Calculated properties

IrCo₃ intermetallic in Imm2, +1.6% equibiaxial strain in (001), other strain components zero | r²SCAN | net spin moment: 1.48 Bohr magnetons per atom
Fe₉Co₂Mn intermetallic in P4/mmm | HSE | net spin moment: 2.81 Bohr magnetons per atom